Calculations on orthorhombic Ir-Fe compound Ir₃Fe (Cmcm) ((001) biaxial strain, ε = +2%) with PBEsol yield a mean density of states in a window of roughly ±0.4 eV centred on EF of 1.069 states/eV per atom, a maximum atom-resolved spin moment of 2.414 μB, an E_strained − E_unstrained of 17.83 meV per atom and a mean in-plane stress (negative in compression) of 10.42 GPa.
With MGGAC, we obtain for orthorhombic barium calcium ruthenium oxide (BaCaRu₂O₆) (Pmn2₁) (at 7.5 gigapascals) a mean density of states in a window of roughly ±0.4 eV centred on EF of 0.798 states/eV per atom.
With PBEsol+SOC, we obtain for Fe7Co2Al3 (C2/m) a mean density of states in a window of roughly ±0.4 eV centred on EF of 0.832 states/eV per atom, a maximum atom-resolved spin moment of 2.435 μB, a highest atom-resolved orbital moment mL in absolute value of 0.048 μB and an E_rel (reference: Immm ordering, 67% unlike pairs) of -81.81 meV per atom.
With BEEF-vdW, we obtain for tetragonal Y-Ru-Zn-Cd compound Y₆Ru₄ZnCd (P4/mmm) (at 3 gigapascals) a mean density of states in a window of roughly ±0.4 eV centred on EF of 0.626 states/eV per atom.
With PBEsol, we obtain for orthorhombic Ti₃VSiC₂ (Cmcm) a mean density of states in a window of roughly ±0.4 eV centred on EF of 0.454 states/eV per atom, a Hill-averaged shear modulus GH of 128.4 GPa, an aggregate Young's modulus Y (VRH) of 319.0 GPa, a ν (Hill average) of 0.242, a polycrystalline P-wave velocity of 8.768 km s⁻¹ and a transverse sound velocity vt of the polycrystalline aggregate of 5.116 km s⁻¹.
Calculations on tetragonal USbBi (P4/nmm) ((001) biaxial strain, ε = +1.2%) with PBEsol yield a mean density of states in a window of roughly ±0.4 eV centred on EF of 2.295 states/eV per atom, a maximum atom-resolved spin moment of 2.011 μB, an E_strained − E_unstrained of 4.717 meV per atom and a mean in-plane stress (negative in compression) of 2.113 GPa.
Calculations on Nb3Mo13 (Amm2) (-0.8% biaxial strain in the (001) plane) with r2SCAN yield a mean density of states in a window of roughly ±0.4 eV centred on EF of 0.521 states/eV per atom, an E_strained − E_unstrained of 2.357 meV per atom and a mean in-plane stress (negative in compression) of -3.159 GPa.
With PBEsol, we obtain for orthorhombic aluminum indium antimonide (AlIn₂Sb₃) (Imm2) (+1% axial strain in the [100] direction) a mean density of states in a window of roughly ±0.4 eV centred on EF of 0.348 states/eV per atom, an E_strained − E_unstrained of 1.102 meV per atom and a uniaxial stress (+ tensile, − compressive) of 1.419 GPa.
Calculations on tetragonal LaMn₂GeSi (I4mm) (collinear AFM, moments changing sign from one (110) plane to the next) with PBEsol yield a mean density of states in a window of roughly ±0.4 eV centred on EF of 0.976 states/eV per atom, a maximum atom-resolved spin moment of 1.976 μB and an energy referenced to the solution from a ferromagnetic initial guess of 122.1 meV per Mn atom.
Calculations on tetragonal nickel aluminum phosphide (Ni₁₂AlP₃) (P4/mmm) with vdW-DF3-opt2 yield a mean density of states in a window of roughly ±0.4 eV centred on EF of 0.744 states/eV per atom.
Calculations on tetragonal Cr-Mo-Zn compound Cr₂MoZn₁₂ (I4/m) with LDA yield a mean density of states in a window of roughly ±0.4 eV centred on EF of 0.520 states/eV per atom, an electron spin polarization in an energy window around EF of -11.97 % and a maximum atom-resolved spin moment of 3.193 μB.
With PBEsol, we obtain for monoclinic Fe-Co-Pt compound FeCo₆Pt₇ (C2/m) ((001) biaxial strain, ε = +2%) a mean density of states in a window of roughly ±0.4 eV centred on EF of 1.130 states/eV per atom, an electron spin polarization in an energy window around EF of -55.46 %, a maximum atom-resolved spin moment of 2.955 μB, an E_strained − E_unstrained of 11.74 meV per atom and a mean in-plane stress (negative in compression) of 7.064 GPa.